Calculated properties

PBE+U run on monoclinic CsRb2Co3F9 in C2 finished: formation energy = -2.6 eV per atom
MACE-MPA-0 (machine-learned potential) run on trigonal RbGaBiH in P3m1 finished: formation energy = -0.3 eV per atom
r²SCAN+D3(BJ) run on rhombohedral RbSrCl3 in R-3 (remark: doubtful: it includes the strain energy of another functional's geometry) finished: formation energy = -2.6 eV per atom
MACE-MPA-0 (machine-learned potential) run on monoclinic CdGaSiN3 in Cc finished: formation energy = -0.6 eV per atom